formula & symmetry & system & theory & result \\
\hline
BaPd$_{2}$P$_{2}$ & Cmme, orthorhombic & Co$_{Pd}$ center (4-fold site), 1 in 12 & DFT (PBEsol) & a-axis length 6.123 angstrom; b-axis length 6.153 angstrom; c 9.822 angstrom; avg. dopant–NN distance (4 neighbors) 2.289 angstrom; relative change in mean atomic volume -0.702 % \\
Hf3SnS4Se4 & P3m1 & - & r²SCAN+D3(BJ) & a-axis length 3.695 angstrom; c 24.21 angstrom \\